Simulation summary

## YAg4In (F-43m, #216)
DFT-HSE06 results
calculated band gap: 0.00 eV

## RbLiBr2 (Immm)
DFT-HSE06 results
calculated band gap: 5.41 eV

## MgSn2 (C2/m)
DFT (LDA) results
near-Fermi-level density of states (DOS, window half-width ≈ 0.2 eV): 0.484 states/eV per atom
average Fermi velocity: 11.20 10⁵ m/s

## Hf2TiC3 (I4/mmm, #139)
PET-OMAD-S (machine-learned potential) results
mean atomic volume: 11.6 Å3/atom